Compound & System & Theory & Calculated band gap [eV] \\
\hline
MgZnTe2 & (110) film, about 11 Å thick, with Se for the outermost Te & HISS & 2.97 \\